Calculated properties

Formula & Space group & System & Method & Result \\
\hline
monoclinic RbTlCdBr4 & No. 11 & - & r2SCAN+rVV10 & volume per atom 35.3 Å^3/atom \\
triclinic AuSnPSe3 & No. 2 & - & r2SCAN+rVV10 & Au 5d electron count per atom (filled states) 9.6; VBM-referenced center of mass of the occupied Au 5d partial DOS -3.94 eV; Sn 5s electron count per atom (filled states) 1.8; VBM-referenced center of mass of the occupied Sn 5s partial DOS -6.06 eV; Sn 5p electron count per atom (filled states) 1.9; P 3p electron count per atom (filled states) 3.1 \\
Mg2Cu4Au3 & C2/m & - & DFT-r2SCAN & reflectance at a wavelength of 450 nm 49 %; reflectance at a wavelength of 550 nm 68 %; reflectance at a wavelength of 633 nm 82 %; reflectance at a wavelength of 650 nm 84 % \\
SrYPt4Si4 & P4mm & - & DFT-r2SCAN & average net Bader charge per Sr atom 1.39 e; average net Bader charge per Y atom 1.82 e; average net Bader charge per Pt atom -1.68 e; average net Bader charge per Si atom 0.87 e \\
Ba2MgCu3Sn4 & P-4m2 & 119Sn Mössbauer spectrum & DFT-r2SCAN & site-averaged isomer shift δIS (CaSnO3 or SnO2 reference) 2.03 mm/s \\
tetragonal Sc5NiGa4 & No. 123 & - & DFT-r2SCAN & reflectance at a wavelength of 450 nm 52 %; reflectance at a wavelength of 550 nm 54 %; reflectance at a wavelength of 633 nm 55 %; reflectance at a wavelength of 650 nm 56 % \\
tetragonal SrAlAmO4 & No. 107 & - & DFT-r2SCAN & computed min. direct gap 0.65 eV \\
monoclinic C11H14N2O & No. 15 & - & r2SCAN+rVV10 & DOS effective mass md* of the conduction band 3.0 m_0; effective density of states in the conduction band at 300 K 1.3e+20 cm^-3; CB1–CB2 separation 0.50 eV; effective mass (holes) 14 m_0; density-of-states mass md* for holes 15 m_0; valence-band effective DOS at 300 K 1.5e+21 cm^-3 \\